HSE06 gives Co4Pd (11-20) (R-3m, No. 166) (7.6 Å thin film) (remark: doubtful: the cells may be in different spin or electronic states, so their differences needn't come from the stated change) a magnetic moment per atom of 1.67 μB/atom.

PBEsol predicts that RbSc5Te7Se (Cm, No. 8) has a mixing enthalpy with respect to C2/m RbSc5Te8 and C2/m RbSc5Se8 of -2.932 meV atom⁻¹.

r2SCAN gives CsTaSBr4 (100) (C2, No. 5) (16.9 Å thin film) an electron affinity (EA) of 4.54 eV.

r2SCAN gives a (110) film of DyS (about 8 Å thick, with Y for the outermost Dy) (remark: doubtful: the cell isn't fully relaxed) a calculated E_gap of 0.00 eV.

vdW-DF2 predicts that Zr4InN (P2/m, No. 10) (remark: doubtful: the average over energy may be far from the value at the Fermi level itself, and can even change the other way) has a N(E) within ~0.4 eV of EF of 0.766 states/eV per atom.

WC gives TiPdGe (P63mc, No. 186) (remark: doubtful: it includes the strain energy of another functional's geometry) a formation energy per atom of -0.66 eV atom⁻¹.

HSE06 gives Au2CuZn4 (0001) (R-3m, No. 166) (6.8 Å thin film) (remark: doubtful) a N(E) within ~0.2 eV of EF of 0.219 states/eV per atom.

r2SCAN gives the (110) surface of TiMo3 (Fm-3m) (6.6 Å film) a N(E) within ~0.2 eV of EF of 1.112 states/eV per atom.